First-principles data

We ran DFT (r2SCAN) on Co3GaGe2 (P6/mmm) and found that its abs. cross section per particle volume (small sphere in water, 400–700 nm) is 16 μm²/μm³ and its abs. cross section per particle volume (small sphere in water, 700–1350 nm) is 4.7 μm²/μm³.

When B2F4 (P21/c) is calculated with r²SCAN+rVV10, the NN B–F separation is 1.32 angstrom.

When trigonal NpNaKCl₆ (#163) is calculated with r²SCAN+U, the convex hull distance ΔE_hull is 0.0 meV per atom and the ρ is 2.95 g cm⁻³.

When Y4CBi2 (I4/mmm) is calculated with r²SCAN+rVV10, the V_zz(C) is 0.60 ×10²¹ V/m², the EFG asymmetry (C) is 0.00, the V_zz(Bi) is -16.4 ×10²¹ V/m², the EFG asymmetry (Bi) is 0.00, the Bi NQCC (absolute value) is 167 MHz and the highest ν_NQR(Bi) is 27.9 MHz.

When orthorhombic Zn₂Ba₂F₉ (#62) is calculated with DFT (r2SCAN), the average Bader volume per Ba atom is 23.2 Å^3, the average Bader volume per Zn atom is 7.7 Å^3 and the average Bader volume per F atom is 13.6 Å^3.

We ran DFT (r2SCAN) on EuBi2O6 (P-31m) and found that its E_form is -1.55 eV/atom.

When orthorhombic KCs₂Te₃ (#63) is calculated with r²SCAN+rVV10, the cell volume per atom is 47.4 Å^3/atom.

We ran r²SCAN+rVV10 on triclinic ZrAg₂Rb₂TeS₃ (#1) and found that its average Bader volume per Rb atom is 28.9 Å^3, its average Bader volume per Ag atom is 22.8 Å^3, its average Bader volume per Zr atom is 14.4 Å^3, its average Bader volume per Te atom is 44.4 Å^3 and its average Bader volume per S atom is 32.4 Å^3.

When tetragonal BiAlPt₂Hf₂ (#122) is calculated with DFT (r2SCAN), the Pugh ratio (K/G) is 2.18, the longitudinal sound velocity is 4.20 km s⁻¹, the shear wave velocity is 2.24 km s⁻¹, the v_m is 2.50 km s⁻¹, the θ_D is 269 K and the amorphous limit of the lattice thermal conductivity is 0.63 W/mK.

When monoclinic Cu₂Nb₃Ti₂ (#12) is calculated with DFT (r2SCAN), the average Bader volume per Ti atom is 11.9 Å^3, the average Bader volume per Nb atom is 18.4 Å^3 and the average Bader volume per Cu atom is 16.3 Å^3.

When PbCdGeO5 (C2/c) is calculated with hybrid DFT (HSE06), the computed lowest direct bandgap is 2.32 eV, the computed band gap in the presence of spin-orbit coupling is 2.27 eV and the computed minimum direct band gap with spin-orbit coupling is 2.33 eV.

When monoclinic Re₂ScO₆ (#14) is calculated with DFT (r2SCAN), the width of the photon-energy range with hyperbolic dispersion is 0.25 eV and the mean imaginary part of the interband dielectric function from 800 to 2500 nm is 13.

We ran DFT (r2SCAN) on orthorhombic tricalcium disilicate (#46) and found that its average Bader volume per Ca atom is 12.2 Å^3, its average Bader volume per Si atom is 2.9 Å^3 and its average Bader volume per O atom is 16.8 Å^3.

We ran r²SCAN+U shifted to the HSE06 gap on KTl2Co2F7 (C2) and found that its refractive index (589 nm, 48° from c) is 1.77, its refractive index along the b axis at 589 nm is 1.79 and its refractive index n at 41° from [100] (λ = 589 nm) is 1.80.

When Ba2Au4Ge3As (P-4m2) is calculated with DFT (r2SCAN), the imaginary part of the interband dielectric function at 0.5 eV is 73, the imaginary part of the interband dielectric function at 0.75 eV is 50, the imaginary part of the interband dielectric function at 1 eV is 33, the imaginary part of the interband dielectric function at 1.25 eV is 18, the imaginary part of the interband dielectric function at 1.5 eV is 16 and the imaginary part of the interband dielectric function at 2 eV is 12.

When orthorhombic HgCs₃Cl₅ (#62) is calculated with r²SCAN+rVV10, the electron band mass is 0.83 mₑ.

We ran DFT (r2SCAN) on tetragonal ordered Sr₂MgW₀.₆Mo₀.₄O₆ (#87) and found that its average Bader volume per Sr atom is 15.8 Å^3, its average Bader volume per Mg atom is 4.4 Å^3, its average Bader volume per W atom is 8.3 Å^3, its average Bader volume per Mo atom is 8.2 Å^3 and its average Bader volume per O atom is 13.2 Å^3.

We ran DFT (r2SCAN) on tetragonal Al₂IrCo (#123) and found that its mean imaginary part of the interband dielectric function from 800 to 2500 nm is 25.

When monoclinic C₆H₈N₄O₄ (#9) is calculated with r²SCAN with spin–orbit coupling, the VB spin splitting is 0.00 meV and the energy separation of the spin-split conduction bands is 0.00 meV.

We ran DFT (r2SCAN) on orthorhombic AuLaSrSi₃ (#69) and found that its unscreened Drude plasma frequency ħω_p is 2.89 eV, its lowest bare plasma energy over all polarisations is 2.60 eV, its lowest plasmon energy is 13.29 eV, its α_s (opaque sample) is 55 %, its daylight transmittance of a 10 nm film is 27 % and its width of the photon-energy range with hyperbolic dispersion is 0.00 eV.

When orthorhombic Zn₃Ag₂Ba₃ (#63) is calculated with DFT (r2SCAN), the L* is 84, the colour parameter a* is 1, the CIE 1976 b* coordinate is 5 and the chroma (C*_ab) is 5.

We ran r²SCAN+rVV10 on triclinic C₁₅H₁₁FN₂O₃S (#2) and found that its electron occupation of the 2p subshell per carbon atom is 2.7, its carbon 2p band centre (filled states only, valence band top at zero) is -5.32 eV, its electron occupation of the 1s subshell per hydrogen atom is 0.7, its hydrogen 1s band centre (filled states only, valence band top at zero) is -6.47 eV, its electron occupation of the 2p subshell per oxygen atom is 4.6 and its oxygen 2p band centre (filled states only, valence band top at zero) is -4.65 eV.

When cubic Ba₄P₂S (#227) is calculated with r²SCAN+rVV10, the electron band mass is 0.51 mₑ.

When rhombohedral BiPr₃O₆ (#148) is calculated with hybrid DFT (HSE06) (remark: 4f levels left out), the computed lowest direct bandgap is 3.85 eV.

When CaCu5-type GdFe5 (P6/mmm) is calculated with DFT (r2SCAN), the imaginary part of the interband dielectric function at 3 eV is 15 and the imaginary part of the interband dielectric function at 5 eV is 8.0.

When K3Na3VCl8 (R-3m) is calculated with r²SCAN+U+rVV10, the cell volume per atom is 26.4 Å^3/atom.

We ran DFT (r2SCAN) on rhombohedral Cu₂SrSi (#166) and found that its electron occupation of the 3d subshell per copper atom is 9.8, its band center ε_3d − E_F of occupied Cu states is -3.74 eV, its electron occupation of the 3p subshell per silicon atom is 3.9 and its band center ε_3p − E_F of occupied Si states is -3.32 eV.

We ran DFT (r2SCAN) on La3Ni2Ga3 (P-62m) and found that its L* is 80, its colour parameter a* is 7, its CIE 1976 b* coordinate is 1 and its chroma (C*_ab) is 7.

When tetragonal Ti₂ZrScSb₂ (#107) is calculated with DFT (r2SCAN), the largest on-site spin moment (sphere-integrated) is 0.77 Bohr magnetons.

We ran DFT (r2SCAN) on tetragonal AlRh₂TiLa (#119) and found that its abs. cross section per particle volume (small sphere in water, 400–700 nm) is 12 μm²/μm³ and its abs. cross section per particle volume (small sphere in water, 700–1350 nm) is 5.8 μm²/μm³.

We ran r²SCAN with spin–orbit coupling on monoclinic C₆H₄CdNO₅P (#14) and found that its VB spin splitting is 0.00 meV, its spin-splitting parameter α of the valence band is 0.00 eV Å, its energy separation of the spin-split conduction bands is 0.00 meV and its k-linear conduction-band spin-splitting coefficient is 0.00 eV Å.

When monoclinic MgBiBaF₇ (#14) is calculated with DFT (r2SCAN), the E_form is -3.44 eV/atom.